(331) cubic NiSi2 surface [No. 225], outer planes as cut: Ni/Si/Si/Ni at depths of 0.0/0.3/0.9/1.2 Å by r2SCAN+rVV10//rev-vdW-DF2 (remark: not checked against measurements) -> surface energy σ (at mid-range chemical potentials) 1.80 J m⁻²
unsupported 6-cation-layer ZrO2 (001) slab cleaved from the antipolar Pbca phase, hkl in the 10.1 × 5.3 × 5.1 Å cell setting, 2 H2O/53 Å² adsorbed on each face by r2SCAN on r2SCAN+rVV10 geometries (remark: the same calculation in r2SCAN+rVV10 missed its lab check) -> surface energy σ (mean of both faces, relative to the crystal and free H2O at 0 K) 0.46 J m⁻², ΔE_ads per H2O vs. the bare slab (exothermic if negative) -2.188 eV
a free-standing (010) film of 6 cation layers cut from monoclinic (P21/c) Hf0.5Zr0.5O2, Hf and Zr in alternate planes, with 2 HCl taken up on each face per 27 Å² cell by LDA on r2SCAN+rVV10 geometries (remark: not checked against measurements) -> surface energy σ (mean of both faces, relative to the crystal and free HCl at 0 K) -0.46 J m⁻², ΔE vs. bulk m-phase (P21/c) and free HCl at 0 K -126.5 meV per cation, ΔE_ads per HCl vs. the bare slab (exothermic if negative) -1.745 eV
freestanding (101)-oriented tetragonal HfO2 (P42/nmc) thin film with a thickness of 5 cation layers, clean (2×1) slab, indexed to a 3.6 Å × 3.6 Å × 5.2 Å cell by r2SCAN+rVV10 (remark: not checked against measurements) -> surface energy σ (mean of both faces) 1.56 J m⁻², E_rel (reference: bulk monoclinic P21/c) 562.0 meV per cation, relative energy of the parent bulk polymorph, referenced to bulk monoclinic P21/c 127.8 meV per cation, abs. face-to-face vacuum-level offset 0.00 eV
a free-standing (100) film of 6 cation layers cut from cubic (fluorite, Fm-3m) CeO2, bare by LDA on r2SCAN+rVV10 geometries (remark: not checked against measurements) -> surface energy σ (mean of both faces) 1.91 J m⁻², energy relative to the bulk cubic (fluorite, Fm-3m) phase 586.0 meV per cation, abs. face-to-face vacuum-level offset 0.00 eV
freestanding (001)-oriented film of TiO2 in the α-PbO2 structure (Pbcn, 5 cation layers thick), bare slab, Miller indices for a 4.5 × 5.5 × 4.9 Å cell by r2SCAN on r2SCAN+rVV10 geometries (remark: not checked against measurements) -> surface energy σ (mean of both faces) 1.34 J m⁻², abs. face-to-face vacuum-level offset 0.00 eV
free-standing (001)-cut membrane of rutile-structured SnO2 (P42/mnm) comprising 10 cationic layers, bare surfaces by LDA on r2SCAN+rVV10 geometries (remark: not checked against measurements) -> surface energy σ (mean of both faces) 2.23 J m⁻², excess energy over the rutile-type (P42/mnm) bulk crystal 628.9 meV per cation, abs. face-to-face vacuum-level offset 0.00 eV
(110) cubic CoSi surface [No. 198], outer planes as cut: CoSi/Co/Co/CoSi at depths of 0.0/0.7/0.9/1.6 Å by r2SCAN+rVV10//rev-vdW-DF2 (remark: not checked against measurements) -> surface energy σ (at mid-range chemical potentials) 2.79 J m⁻²
freestanding (11-20)-oriented film of wurtzite ZnO (P63mc, 10 cation layers thick), uncapped, biaxial strain: -2% by r2SCAN on r2SCAN+rVV10 geometries (remark: not checked against measurements) -> surface energy σ (mean of both faces, relative to the equally strained crystal) 1.23 J m⁻², energy relative to the bulk wurtzite (P63mc) phase without strain 228.1 meV per cation, energy of the equally strained crystal that it was cut from relative to the bulk wurtzite (P63mc) phase without strain 13.4 meV per cation, abs. face-to-face vacuum-level offset 0.02 eV